| formula | symmetry | system | functional | result | experiment |
|---|---|---|---|---|---|
| CoSi₂Al₆ | P6̄2m | - | BEEF-vdW | electronic density of states near the Fermi level (within about 0.2 eV) 0.223 states/eV per atom | - |
| TiNiCuSi₂ | I4̄m2 | - | TM | electronic density of states near the Fermi level (within about 0.2 eV) 0.375 states/eV per atom | - |
| BaCu₂ | Fd3̄m | - | PBEsol | electronic density of states near the Fermi level (within about 0.2 eV) 0.368 states/eV per atom; GH 17.47 GPa; isotropic Young's modulus in the Voigt–Reuss–Hill (VRH) scheme 47.25 GPa; second-order elastic constant C11 78.25 GPa; second-order elastic constant C12 40.89 GPa; second-order elastic constant C44 16.71 GPa | - |
| Ti2YS | R3m | on the lattice of Ti2InS | AM05 | electronic density of states near the Fermi level (within about 0.2 eV) 0.983 states/eV per atom; mean Fermi velocity ⟨vF⟩ 2.181 10⁵ m/s | - |
| ordered Hf₀.₅Zr₁.₅Pt | P4mm | - | MS-B86bl | electronic density of states near the Fermi level (within about 0.2 eV) 0.534 states/eV per atom | - |
| CuGaW2O6 | R3 | +0.8% biaxial strain in the (0001) plane | AM05 | electronic density of states near the Fermi level (within about 0.2 eV) 0.528 states/eV per atom | - |
| VWGe | P6̄2m | - | rev-vdW-DF2 | electronic density of states near the Fermi level (within about 0.2 eV) 0.619 states/eV per atom | - |
| TaNbRu₄Rh₂ | P4/mmm | - | PBEsol | electronic density of states near the Fermi level (within about 0.2 eV) 0.943 states/eV per atom; GH 150.7 GPa; isotropic Young's modulus in the Voigt–Reuss–Hill (VRH) scheme 386.8 GPa; second-order elastic constant C11 535.2 GPa; second-order elastic constant C12 126.0 GPa; second-order elastic constant C13 234.0 GPa | - |
| YCuP | P6̄2m | using the YRuP cell parameters | r2SCAN | electronic density of states near the Fermi level (within about 0.2 eV) 0.776 states/eV per atom | - |
| TiRuPdPt | Pmmm | - | PBEsol | electronic density of states near the Fermi level (within about 0.2 eV) 0.838 states/eV per atom; mean Fermi velocity ⟨vF⟩ 3.632 10⁵ m/s; GH 134.5 GPa; isotropic Young's modulus in the Voigt–Reuss–Hill (VRH) scheme 342.8 GPa; orientationally averaged unscreened plasma frequency 5.007 eV; orientation-averaged ρλ product 8.606 10⁻¹⁶ Ω m² | - |
| NiSiP₂ | P4̄m2 | - | r²SCAN-L | electronic density of states near the Fermi level (within about 0.2 eV) 0.411 states/eV per atom; mean Fermi velocity ⟨vF⟩ 4.863 10⁵ m/s | - |
| L12 TaRh3 | Pm-3m | - | optB88-vdW | electronic density of states near the Fermi level (within about 0.2 eV) 0.564 states/eV per atom; mean Fermi velocity ⟨vF⟩ 5.137 10⁵ m/s | - |
| Y₃Co₂Ga | P4/mmm | -1.5% (001) biaxial strain | HLE17 | electronic density of states near the Fermi level (within about 0.2 eV) 0.514 states/eV per atom; spin polarization P close to the Fermi level -6.86 %; highest spin magnetic moment among all atomic sites 1.488 Bohr magnetons | - |
| Rb (rubidium) | Fddd | - | BEEF-vdW | electronic density of states near the Fermi level (within about 0.2 eV) 0.909 states/eV per atom; mean Fermi velocity ⟨vF⟩ 6.248 10⁵ m/s; total energy with respect to the body-centered cubic phase 58.78 meV/atom | - |
| ZrV₂S₃Se₃ | P3m1 | - | LDA | electronic density of states near the Fermi level (within about 0.2 eV) 0.522 states/eV per atom; spin polarization P close to the Fermi level 52.88 %; highest spin magnetic moment among all atomic sites 0.996 Bohr magnetons | - |
| Sr₂CuCoSi₂ | P4̄m2 | - | AM05 | electronic density of states near the Fermi level (within about 0.2 eV) 0.708 states/eV per atom; spin polarization P close to the Fermi level -5.30 %; highest spin magnetic moment among all atomic sites 0.247 Bohr magnetons | - |
| Sc₃AlC | P6₃/mmc | using the Sc₃AlO cell parameters | LDA | electronic density of states near the Fermi level (within about 0.2 eV) 0.382 states/eV per atom | - |
| ZrZnIn₂ | P4/mmm | under 1.5 GPa | MS-PBEl | electronic density of states near the Fermi level (within about 0.2 eV) 0.250 states/eV per atom; mean Fermi velocity ⟨vF⟩ 8.737 10⁵ m/s | - |
| D03 triiron aluminide | - | +2.4% (111) biaxial strain | HSE06 | electronic density of states near the Fermi level (within about 0.2 eV) 0.374 states/eV per atom; spin polarization P close to the Fermi level -34.83 %; highest spin magnetic moment among all atomic sites 3.003 Bohr magnetons; E_strain -3.490 meV/atom; avg. in-plane stress (+ = tension) 3.073 GPa | unstrained Fe3Al (D03, Fm-3m): ordered moment 1.46 μB (for Fe, 298 K, A site, neutron diffraction) |
| Mg₄LaY | F4̄3m | -1.5% (110) biaxial strain | r2SCAN | electronic density of states near the Fermi level (within about 0.2 eV) 0.904 states/eV per atom; E_strain 3.152 meV/atom; avg. in-plane stress (+ = tension) -1.282 GPa | - |
| HgGa₄Bi₄Te | R3m | using the HgGa₄Sb₄Te cell parameters | HSE06 | electronic density of states near the Fermi level (within about 0.2 eV) 0.023 states/eV per atom | - |
| PdNiSn4 | P4/mmm | on the lattice of PdAuSn4 | HISS+SOC | electronic density of states near the Fermi level (within about 0.2 eV) 0.339 states/eV per atom | - |
| Y₄AsP₂Se | P2/m | -0.75% (001) biaxial strain | r2SCAN | electronic density of states near the Fermi level (within about 0.2 eV) 0.206 states/eV per atom; E_strain 1.376 meV/atom; avg. in-plane stress (+ = tension) -1.260 GPa | - |
| ordered Mo₁.₅W₀.₅N | Pmm2 | under uniaxial strain of +2% in the [001] direction | r²SCAN+SOC | electronic density of states near the Fermi level (within about 0.2 eV) 0.369 states/eV per atom; E_strain 6.936 meV/atom; uniaxial stress σ (positive in tension) 9.087 GPa | - |
| CsCl-type cobalt monosilicide | Pm3̄m | -2.25% equibiaxial strain in (001), other strain components zero | HSE06 | electronic density of states near the Fermi level (within about 0.2 eV) 0.085 states/eV per atom; spin polarization P close to the Fermi level 51.65 %; highest spin magnetic moment among all atomic sites 1.063 Bohr magnetons; E_strain 17.44 meV/atom; avg. in-plane stress (+ = tension) -12.58 GPa | - |
| HfSe | P6₃/mmc | - | optB86b-vdW | electronic density of states near the Fermi level (within about 0.2 eV) 0.288 states/eV per atom; mean Fermi velocity ⟨vF⟩ 5.255 10⁵ m/s | - |
| Pt₂AgAu₅ | I4/mmm | under uniaxial strain of -1% in the [110] direction | r²SCAN+rVV10 | electronic density of states near the Fermi level (within about 0.2 eV) 0.387 states/eV per atom | - |
| Ag₃Ga | Pm3̄m | - | SCAN | electronic density of states near the Fermi level (within about 0.2 eV) 0.310 states/eV per atom; mean Fermi velocity ⟨vF⟩ 11.59 10⁵ m/s | - |
| NbPt₂ | Immm | - | PBEsol+SOC | electronic density of states near the Fermi level (within about 0.2 eV) 0.551 states/eV per atom | - |
| V₇Pt | I4/mmm | - | LDA | electronic density of states near the Fermi level (within about 0.2 eV) 0.747 states/eV per atom | - |
| In₂B₂AsP₃ | P3m1 | - | rSCAN | electronic density of states near the Fermi level (within about 0.2 eV) 0.288 states/eV per atom | - |
| TiSnTaSe6 | P3m1 | +2% biaxial strain in the (10-10) plane | rev-vdW-DF2 | electronic density of states near the Fermi level (within about 0.2 eV) 0.373 states/eV per atom | - |